Simulation summary

Calculations on Ca on Y's site next to N on O's site in cubic Y2O3 [Ia-3] (charge +1, spin 1/2, on the Y site with 6 O at a mean 2.28 Å, about C1 symmetry, nucleus: O with 4 Y at 2.22 to 2.35 Å, 3.01 Å from the atom with the most spin) with PBEsol on HSE06 geometries (remark: the sign means little, as η is near 1) yield a ¹⁷O C_Q of -0.57 MHz.
With r²SCAN on HSE06 geometries, we obtain for carbon incorporated on the aluminum sublattice next to zirconium incorporated on the aluminum sublattice (CAl–ZrAl) in α-Al2O3 (charge -1, spin 1/2, about C1 symmetry, nucleus: O with 3 Al at 1.78 to 1.92 Å and 1 Zr at 2.82 Å, 2.7 Å from the atom with the most spin) (remark: this charge is never the stable one) a ¹⁷O C_Q of 2.43 MHz and an integrated spin magnetization in the atom's Voronoi volume of 0.008 electrons.
Calculations on scandium incorporated on the hafnium sublattice (ScHf) in hafnon (HfSiO4) (charge 0, spin 1/2, about C1 symmetry, nucleus: O with 1 Si at 1.63 Å, 1 Sc at 2.17 Å and 1 Hf at 2.20 Å, 2.62 Å from the atom with the most spin) with r²SCAN on HSE06 geometries (remark: a lower, rearranged state exists; the sign means little, as η is near 1) yield a ¹⁷O C_Q of 2.96 MHz.
Calculations on magnesium incorporated on the boron sublattice next to oxygen incorporated on the nitrogen sublattice (MgB–ON) in hexagonal BN (at the measured lattice, charge +1, spin 1/2, about Cs symmetry, nucleus: O with 2 B at 1.41 Å and 1 Mg at 1.95 Å, part of the defect, 2.78 Å from the atom with the most spin) with r²SCAN on HSE06 geometries yield a ¹⁷O C_Q of -5.33 MHz and an integrated spin magnetization in the atom's Voronoi volume of 0.000 electrons.
With r²SCAN on HSE06 geometries, we obtain for chlorine incorporated on the oxygen sublattice next to niobium incorporated on the zirconium sublattice (ClO–NbZr) in monoclinic ZrO2 (charge 0, spin 1, on the O site with 3 Zr at a mean 2.09 Å, about C1 symmetry, nucleus: O with 3 Zr at 2.15 to 2.24 Å and 1 Nb at 2.24 Å, 2.24 Å from the atom with the most spin) a ¹⁷O C_Q of -1.35 MHz and an integrated spin magnetization in the atom's Voronoi volume of 0.045 electrons.
With r²SCAN on HSE06 geometries, we obtain for calcium incorporated on the hafnium sublattice next to nitrogen incorporated on the oxygen sublattice (CaHf–NO) in m-HfO2 (charge +2, spin 1/2, on the O site with 3 Hf at a mean 2.08 Å, about C1 symmetry, nucleus: O with 3 Hf at 2.05 to 2.12 Å, 2.59 Å from the atom with the most spin) a ¹⁷O C_Q of -0.86 MHz and an integrated spin magnetization in the atom's Voronoi volume of 0.023 electrons.
With r²SCAN on HSE06 geometries, we obtain for iridium incorporated on the titanium sublattice (IrTi) in rutile TiO2 (charge +1, spin 1, about D2h symmetry, nucleus: O with 1 Ir at 1.97 Å and 2 Ti at 1.97 to 1.99 Å, 1.97 Å from the atom with the most spin, mean of 4 alike) a ¹⁷O C_Q of -4.72 MHz and an integrated spin magnetization in the atom's Voronoi volume of 0.094 electrons.
Calculations on carbon incorporated on the silicon sublattice next to sulfur incorporated on the oxygen sublattice (CSi–SO) in α-quartz SiO2 (charge -1, spin 1/2, about C1 symmetry, nucleus: O with 1 C at 1.36 Å and 1 Si at 1.62 Å, 1.36 Å from the atom with the most spin) with r²SCAN on HSE06 geometries (remark: a lower, rearranged state exists) yield a ¹⁷O C_Q of -9.31 MHz and an integrated spin magnetization in the atom's Voronoi volume of 0.095 electrons.
With r²SCAN on HSE06 geometries, we obtain for lithium incorporated on the magnesium sublattice next to sodium incorporated on the magnesium sublattice (LiMg–NaMg) in rock salt MgO (charge 0, spin 1, about C2v symmetry, nucleus: O with 4 Mg at 2.03 to 2.15 Å and 1 Na at 2.27 Å, with the most spin, mean of 2 alike) (remark: HSE06, which gave the structure, may spread the hole too far) a ¹⁷O C_Q of -10.7 MHz and an integrated spin magnetization in the atom's Voronoi volume of 0.552 electrons.
Calculations on calcium incorporated on the gallium sublattice next to fluorine incorporated on the oxygen sublattice (CaGa–FO) in beta-Ga2O3 [#12] (charge +1, spin 1/2, on the O site with 3 Ga at a mean 1.91 Å and the Ga site with 6 O at a mean 2.00 Å, about C1 symmetry, nucleus: O with 2 Ga at 1.90 to 2.07 Å and 1 Ca at 2.31 Å, with the most spin) with r²SCAN on HSE06 geometries yield a ¹⁷O C_Q of -11.1 MHz and an integrated spin magnetization in the atom's Voronoi volume of 0.703 electrons.
Calculations on nitrogen incorporated on the oxygen sublattice next to yttrium incorporated on the zirconium sublattice (NO–YZr) in ordered Hf0.5Zr0.5O2 [#7] (polar orthorhombic phase, Hf and Zr in alternate (001) planes, charge +3, spin 1/2, on the O site with 1 Hf and 2 Zr at a mean 2.11 Å, about C1 symmetry, nucleus: O with 2 Hf at 2.13 to 2.23 Å and 2 Zr at 2.15 to 2.36 Å, 2.54 Å from the atom with the most spin) with r²SCAN on HSE06 geometries yield a ¹⁷O C_Q of -1.18 MHz and an integrated spin magnetization in the atom's Voronoi volume of 0.019 electrons.
With r²SCAN on HSE06 geometries, we obtain for aluminum incorporated on the silicon sublattice (AlSi) in ZrSiO4 [#141] (charge +1, spin 1, about C2 symmetry, nucleus: O with 1 Si at 1.63 Å and 2 Zr at 2.15 to 2.28 Å, 2.78 Å from the atom with the most spin, mean of 2 alike) (remark: a lower, rearranged state exists) a ¹⁷O C_Q of -2.20 MHz and an integrated spin magnetization in the atom's Voronoi volume of 0.046 electrons.